At the optB88-vdW//rev-vdW-DF2 level, the reaction Ru(CH3NC(CH3)NCH2)* → Ru* + CH3NC(CH3)NCH2* on Ru(0001) (remark: this method puts whole depositions too far uphill) shows a reaction energy with each species adsorbed separately of -0.25 eV.
At the rev-vdW-DF2 level, MoOBr4* → MoBr4* + O* on the Si-terminated (10-11) surface of hexagonal MoSi2 (remark: this method puts whole depositions too far uphill; the surface itself rearranges) shows a reaction energy with each species adsorbed separately of -0.62 eV.
According to r2SCAN on r2SCAN+rVV10 geometries, the reaction Al-N + HCl → Al-Cl + H-N of one molecule with one Al-N bond in a-AlN (at one 1.86 Å bond picked for a low transition state and for a low product, with the attacked Al bonded to 4 N, and the leaving N to 4 Al at angles of 86°, 107° and 162° to the bond) (remark: the same calculation in r2SCAN+rVV10 missed its lab check on reaction energies; a learned potential made the glass; other bonds change too; the search is unsure in glasses with a metal; the molecule falls apart with no barrier; the attacked bond doesn't fully break) has an energy change on reaction, starting from the free gas and the gas-free glass (negative when favoured) of -0.38 eV.
According to r2SCAN+rVV10, the reaction Si-O + H2O → Si-OH + H-O of one molecule with one Si-O bond in amorphous SiOCN with 11% H (modelled as Si40O40N18C10H14) (mean over 3 typical bonds) (remark: this method missed its lab check on reaction energies; the glass is a bond-switching model; at some sites the attacked bond doesn't fully break) has an energy change on reaction, starting from the free gas and the gas-free glass (negative when favoured) of 0.92 eV.
At the HSE06-D3(BJ)//r2SCAN+rVV10 level, the reaction BuPO3H2* → BuPO3H2 at a full inhibitor layer of butylphosphonic acid (bound by BuPO3H2 + OH* → PC4H10O3* + H2O; 4.5 per nm²) on hydroxylated m-ZrO2(-111), bridging OH coverage 4.5 nm⁻² (A = 1.33 nm² per cell) (remark: r2SCAN+rVV10 missed its lab check on layers' densities and losses) shows a reaction energy to the separated products of 2.39 eV.
According to rev-vdW-DF2, SiF3* dissociation to SiF2* + F* at the (321) surface of molybdenum (remark: not checked against measurements) has a reaction energy with each species adsorbed separately of -0.66 eV.
According to PBE0-D3(BJ) on r2SCAN+rVV10 geometries, the reaction Si-O + HBr → Si-Br + H-O of one molecule with one Si-O bond in a-Si2N2O (one typical bond, r = 1.64 Å, θ(Si–O–Si) = 126°, nearest neighbors of attacked Si: 1 O and 3 N, of leaving O: 2 Si) (remark: the same calculation in r2SCAN+rVV10 missed its lab check on reaction energies; a learned potential made the glass; other bonds change too) has an energy change on reaction, starting from the free gas and the gas-free glass (negative when favoured) of 1.23 eV.
At the rev-vdW-DF2 level, cyclopentadiene dehydrogenation (C5H6* → C5H5* + H*) on Hf/N-terminated HfN(100) (remark: not checked against measurements; the program warned about an electronic state) shows a reaction energy with each species adsorbed separately of -0.61 eV.
According to r2SCAN+rVV10, the reaction O-H* + MoOCl4 → O-MoOCl3* + HCl at a full inhibitor layer of acetic acid (bound by AcOH + OH* → C2H3O2* + H2O; 3.4 per nm²) on amorphous SiO2 with 4.1 OH/nm² (A = 1.45 nm² per cell) (remark: not checked against measurements; one patch of a glass that a learned potential made; the slab has a lower form) has a reaction energy with the products still adsorbed, referenced to the separated reactants of 0.15 eV.
According to r2SCAN+rVV10//rev-vdW-DF2, the reaction CHNH2* → CNH2* + H* on Si-terminated ZrSi2(021) (axes c < a < b) (remark: not checked against measurements) has a reaction energy with each species adsorbed separately of 0.34 eV.
At the RPBE//r2SCAN+rVV10 level, the etch step (*Si)2SiF2 → the surface without it + SiF2(g) (SiF2 leaving; once the site has reacted with 1 F2) on Si(100) 2×1 with both atoms of every dimer bearing one F (surface area of 1.18 nm² per cell) (remark: r2SCAN+rVV10 missed its lab check on desorption) shows a reaction energy to the separated products of 1.97 eV and a reaction energy of the product desorption step of -0.12 eV.
At the rev-vdW-DF2 level, the dissociation of Al(N(CH3)2)Cl2* into AlCl2* and N(CH3)2* on Al-terminated Al3Ta(110) (remark: this method puts whole depositions too far uphill) shows a reaction energy with each species adsorbed separately of 0.66 eV.
At the optB88-vdW//r2SCAN+rVV10 level, the reaction CoCp2 → C10H9Co* + H* (by C-H scission; CoCp2 = bis(cyclopentadienyl)cobalt) at a full inhibitor layer of aniline (bound by aniline → C6H6N* + ½ H2; 2.0 per nm²) on bare Co(0001) (1.47 nm² cell) (remark: not checked against measurements; its electronic state is in doubt; the inhibitors move aside, over an unknown barrier) shows a reaction energy with the products still adsorbed, referenced to the separated reactants of -1.37 eV.
According to rev-vdW-DF2//r2SCAN+rVV10, the reaction [C5H9O2]* + Mo(CO)6 → [C5H9O2]Mo(CO)5* + CO at a full inhibitor layer of pivalic acid (bound by tBuCOOH + NH2* → C5H9O2* + NH3; 3.4 per nm²) on a-Si3N4 slab terminated by NH2 (4.3 nm⁻²) and NH (4.3 nm⁻²) (A = 1.16 nm² per cell) (remark: not checked against measurements; its edge-sharing tetrahedra may be unusually reactive; one patch of a glass that a learned potential made; the slab has a lower form) has a reaction energy with the products still adsorbed, referenced to the separated reactants of 1.57 eV and a ΔE_r for non-interacting reactants going to non-interacting products of 1.53 eV.
At the optB88-vdW//rev-vdW-DF2 level, the reaction MoO(NH3)Cl3* → MoOCl3* + NH3* on Mo/N-terminated β-Mo2N(001) (remark: this method puts whole depositions too far uphill; the program warned about an electronic state) shows a reaction energy with each species adsorbed separately of -0.12 eV.
At the r2SCAN+rVV10//rev-vdW-DF2 level, SiF2* dissociation to SiF* + F* at the (110) surface of tungsten (remark: not checked against measurements) shows a reaction energy with each species adsorbed separately of -0.48 eV.